First-principles data

| Compound | Space group | Theory | Bulk modulus B0 [GPa] |
|---|---|---|---|
| Ca2Pb3Sb3 | P-4m2 | PET-OMat-S (machine-learned potential) | 40 |